{"compound": "CuLi2AgS2", "space_group": "P-6m2", "system": "external pressure of 12 GPa", "method": "MACE-MPA-0 (machine-learned potential)", "volume [Å^3/atom]": 14}